First-principles data

| compound | symmetry | case | method | lattice parameter along the a axis [Å] | b lattice parameter [Å] | lattice parameter c [Å] | average bond length at the dopant site (6 nearest neighbors) [Å] | ΔV_atom/V_atom [%] |
|---|---|---|---|---|---|---|---|---|
| C3 Hf8 N2 | C2/m | sulfur at the carbon position (site 2 of 2), sublattice concentration 1/6 | DFT (r2SCAN) | 11.30 | 6.526 | 5.679 | 2.414 | 2.095 |